Computed values

| crystal | system | theory | remark | mixing energy relative to isostructural MoSe$_2$ and WSe$_2$ sheets [meV/atom] |
|---|---|---|---|---|
| MoW3Se8 | sheet | GGA-PBEsol | doubtful: the cell and its end members may not have kept one structure | -1.248 |